## Cs2SnCl6 [I4/mmm]
DFT (PBE) results
remark: doubtful
reciprocal of the direction-averaged inverse hole effective mass: 2.258 mₑ